Lu3Ru [Pnma] by r2SCAN meta-GGA → DOS(EF) 0.53 per eV per atom